First-principles data

| Formula | Space group | Case | Method | Result |
|---|---|---|---|---|
| Mg2NiPd | Fm-3m | on the lattice of Mg2NiCu | PET-OMat-S (machine-learned potential) | min. optical phonon freq. at Γ (imag. as negative) 136.3 1/cm |
| Cd2S3Zn | Cmc21 | - | PBEsol | min. optical phonon freq. at Γ (imag. as negative) 47.41 1/cm; mean electronic dielectric constant ε∞ 6.197; n_avg (long-wavelength limit, mean over directions) 2.489 |
| NbRu5 | P-62m | - | r2SCAN | bulk resistivity at room temperature 28.9 μΩ·cm |
| O5PTa | P4/nmm | cell parameters taken from TaSbO5 | r2SCAN+D3(BJ) | min. optical phonon freq. at Γ (imag. as negative) 85.04 1/cm; mean electronic dielectric constant ε∞ 3.925; n_avg (long-wavelength limit, mean over directions) 1.981; signed birefringence (nε − nω) 0.051 |
| GeLa2SnZn2 | Amm2 | - | HSE06 | calculated Eg 0.00 eV |
| Be4CsP3 | P4/mmm | +1% axial strain in the [100] direction | PBEsol | calculated lowest direct band-gap energy E_dir 0.677 eV |
| HfZrS4 | P2/m | -3% uniaxial strain along [010], other dimensions held | r2SCAN+rVV10 | calculated lowest direct band-gap energy E_dir 1.012 eV |
| GaAlNP | R3m | at 6 GPa | WC | calculated Eg 0.00 eV |
| LaTi2Mn3 | P4/mmm | - | MACE-MPA-0 (machine-learned potential) | volume per atom 17.0 Å³ per atom |
| Bi4Se3O4 | Amm2 | -1.2% biaxial strain in the (010) plane | HSE06 | calculated lowest direct band-gap energy E_dir 1.744 eV; energy difference ΔE with respect to the unstrained lattice 2.156 meV atom⁻¹; half-trace of the in-plane stress tensor (compression negative) -1.484 GPa |
| AgAu2BaZn2 | P-3m1 | - | MACE-MPA-0 (machine-learned potential) | ΔEf -0.40 eV/atom |
| CuNiRu2 | Pmm2 | cell parameters taken from Ru2PtNi | PBEsol | calculated Eg 0.00 eV |